melt-quenched amorphous Al–La–Si–O (33.1 at.% Al, 3.1 at.% La, 3.1 at.% Si and 60.6 at.% O) by r²SCAN+rVV10 (remark: a learned potential made the glass) -> ion-clamped dielectric constant 2.89, static dielectric constant 9.56
melt-quenched amorphous Sn–Zr–O (24.3 at.% Sn, 9 at.% Zr and 66.7 at.% O) by r²SCAN+rVV10 (remark: a learned potential made the glass) -> ion-clamped dielectric constant 4.22, static dielectric constant 15.7
melt-quenched amorphous Si–Al–O–N (27.7 at.% Si, 8.8 at.% Al, 53.4 at.% O and 10.2 at.% N) by r²SCAN+rVV10 (remark: a learned potential made the glass) -> ion-clamped dielectric constant 2.60, static dielectric constant 5.59
melt-quenched amorphous SiN:H (30 at.% Si, 30 at.% N and 40 at.% H, density 2.188 g/cm³) by r²SCAN+rVV10 (remark: a learned potential made the glass) -> ion-clamped dielectric constant 3.62, static dielectric constant 6.21
melt-quenched amorphous In–Ge–Si–Zn–O (19.5 at.% In, 8.4 at.% Ge, 5.4 at.% Si, 5 at.% Zn and 61.8 at.% O) by r²SCAN+rVV10 (remark: a learned potential made the glass) -> ion-clamped dielectric constant 3.69, static dielectric constant 12.0
melt-quenched amorphous Al–Hf–Si–O–N (24.2 at.% Al, 11.3 at.% Hf, 4.8 at.% Si, 41.8 at.% O and 17.9 at.% N) by r²SCAN+rVV10 (remark: a learned potential made the glass) -> ion-clamped dielectric constant 3.79, static dielectric constant 11.5
melt-quenched amorphous Hf–Nb–W–Zr–O (9.2 at.% Hf, 7.5 at.% Nb, 6.9 at.% W, 6.3 at.% Zr and 70.2 at.% O) by r²SCAN+rVV10 (remark: a learned potential made the glass; the cells have voids) -> ion-clamped dielectric constant 4.24, static dielectric constant 17.8
amorphous Al70Mg24Y6 oxide by r²SCAN+rVV10 (remark: a learned potential made the glass) -> ion-clamped dielectric constant 2.87, static dielectric constant 9.09